First-principles data

We ran r2SCAN+rVV10 on Ag2BiGeO5 in P21/c and found that its formation energy is -1.00 eV/atom.

We ran r2SCAN meta-GGA on hexagonal Y₄Sc₆Zr₄Rh₉B₂₂ in P6/mmm and found that its formation energy is -0.91 eV/atom.